Simulation summary

Calculations on the (1 0 0) tetragonal Ti₂Bi surface (space group No. 139) (film thickness 4.1 Å) with r²SCAN yield a DOS near EF (about ±0.2 eV) of 1.899 states/eV per atom.